First-principles data

* single oxygen vacancy near the interface between (100)-oriented orthorhombic Hf0.5Zr0.5O2 and the amorphous Al2O3 beneath it, distance to interface 2 = 0.1 Å, in a-Al2O3, nearest neighbors 2 × Al, 1 × Hf, 1 × Zr: TASK (remark: one site in one model; a metastable level in HSE06; a lower structure may be missing; the same calculation in HSE06 missed its lab check) (+2/+1) charge transition level above the VBM of orthorhombic Hf0.5Zr0.5O2 4.06 eV